DFT results

According to B3LYP-D4/C-PCM, the first intermediate in the aqueous cleavage of the Si-O bond of Si(CH=CH2)(OH)2-OSiH3 (a cluster model of a low-k film or a silane's monolayer) by HF with H3O⁺ (3 further explicit waters, etchant at 1 mol/L, its parts already together, associative path; at this point: adduct) has a r(Si–O_leaving) of 1.784 Å, an internuclear separation R(Si–F) of the new bond of 1.741 Å and an angle between the newly formed bond and the leaving-group bond of 172 degrees.

At the B3LYP-D4/C-PCM level, the first transition state in the aqueous cleavage of the Si-O bond of Si(OH)3-OSO2OH (a cluster model of SiO2 in sulfuric acid) by water (3 further explicit waters, in pure water, associative path; at this point: Si-O forms) shows a r(Si–O_leaving) of 1.712 Å, a magnitude of the imaginary vibrational frequency of 123 cm-1, an interatomic distance r(Si-O) for the developing bond of 2.327 Å and an entering group–reaction centre–leaving group angle of 175 degrees.